Task: estimate the PBE result for Ge2C (space group Imm2).
Answer: average volume per atom 16 A^3/atom

Task: estimate the PET-OMat-S (machine-learned potential) result for ordered Hf0.25Zr0.5Ti0.25O2 (space group C222) (uniaxial strain ∥ [001]: +1.6%).
Answer: average volume per atom 14 A^3/atom